Calculated properties

[HSE06 hybrid DFT] tetragonal ordered Sc0.5In0.5N (space group P4/nmm): calculated band gap = 1.55 eV
[HSE06 hybrid DFT] monoclinic In2Te (space group C2/m), -4.5% biaxial strain in the (001) plane: calculated band gap = 0.00 eV